Simulation summary

We ran r2SCAN meta-GGA on the Sc 2p core level of orthorhombic O3ScY (Ibca) (reference: scandium, in space group 194) and found that its E_B measured from E_VBM is 398.69 eV, its core-level shift is 0.39 eV, its initial-state contribution to the core-level shift is -2.25 eV and its final-state contribution to the core-level shift is 2.64 eV.
When Na6Be8O11 (P-1) is calculated with r2SCAN meta-GGA, the highest phonon frequency ω_max is 1161 cm^-1, the highest zone-center longitudinal optical phonon frequency is 1161 cm^-1, the average phonon wavenumber is 476 cm^-1, the Debye temperature from the mean phonon frequency is 912 K, the largest phonon band gap is 10 cm^-1 and the phonon zero-point energy E_ZP is 88.5 meV per atom.
When trigonal Cu2LiP2Sm (P-3m1) is calculated with HSE06 hybrid DFT, the undoped electrical conductivity over relaxation time at 300 K is 59 ×10¹⁸ per Ω m s, the undoped electrical conductivity over relaxation time at 600 K is 61 ×10¹⁸ per Ω m s and the undoped electrical conductivity over relaxation time at 900 K is 65 ×10¹⁸ per Ω m s.
When Cu2Ga2Te3S (C2) (at 600 K) is calculated with r2SCAN+rVV10, the force from third-order IFCs as % of that from second-order IFCs at classical thermal displacements is 30, the percentage contribution of four-phonon processes to the scattering of heat-carrying phonons is 23 and the percentage contribution of tunneling to thermal conductivity is 3.